Simulation summary

Q: What does HSE06 give for intermetallic PtPb2 (space group Fm-3m)?
A: The calculated band gap is 0.00 eV.

Q: What does r2SCAN give for the yttrium nickel zinc silicide Y2NiZnSi2 (space group Pmm2)?
A: The lowest optical phonon at the zone centre (negative if imaginary) is 110.5 cm⁻¹.